{"formula": "SrIr2Ge2", "sg": "I4/mmm, no. 139", "xc": "r2SCAN", "density ρ [g/cc]": 10.77, "E_compound − E_competing phases [meV/atom]": -108, "cohesive energy (E_coh) [eV/atom]": 5.48, "density of states at the Fermi energy [per eV per atom]": 0.23}
{"formula": "ThNi2Sn2", "sg": "P4/nmm, no. 129", "case": "(112) face", "xc": "RPBE", "DFT (RPBE) adsorption energy for C* [eV]": 1.79}
{"formula": "LaPt3", "sg": "I41/amd", "xc": "r2SCAN", "net magnetization [μB/atom]": 0.00}
{"formula": "CsSiHSe", "sg": "P21/m", "xc": "r²SCAN+rVV10", "atomic volume [Å³ per atom]": 27.2}